DFT results

crystal; space group; system; functional; γ_surf [J m-2]
orthorhombic ScPd5Au4 intermetallic; Cmmm, no. 65; (151) surface plane; DFT (r2SCAN); 1.3
tetragonal manganese aluminum germanide (Mn3Al3Ge); P4/nmm, no. 129; (001) surface plane; DFT (r2SCAN); 1.2
PdGe4O4; F-43m; (551) surface; r²SCAN+rVV10; 0.4
orthorhombic Ba2PbO6S(110) slab; Cmc21, no. 36; -; DFT (r2SCAN); 0.4
cubic ZrVNi4 intermetallic; F-43m, no. 216; (211) surface plane; DFT (r2SCAN); 2.4
rhombohedral copper aluminum oxide (CuAl3O6); R3, no. 146; (01-12) surface plane; r²SCAN+U; 1.7
PbO; Imma; (011) surface; DFT (r2SCAN); 0.1
tetragonal PtZn3 intermetallic; I4/mmm, no. 139; (112) surface plane; DFT (r2SCAN); 1.2
Nb3Ge; P1; (100) surface; DFT (r2SCAN); 2.0
Ni2Pd4Pt3; I4mm; (105) surface; DFT (r2SCAN); 1.9
Na3Ba4AgTe4F4; P-42m; (110) surface; r²SCAN+rVV10; 0.7
cubic La12IrIn4 intermetallic; Im-3m, no. 229; (111) surface plane; DFT (r2SCAN); 0.8